{"formula": "Al5InP6", "sg": "C222", "xc": "r2SCAN meta-GGA", "heat of formation [eV per atom]": -0.68}
{"formula": "F2O2PY", "sg": "P-4m2", "xc": "r2SCAN meta-GGA", "electronic DOS in a window of about ±0.2 eV centered on the Fermi energy [states/eV per atom]": 0.143}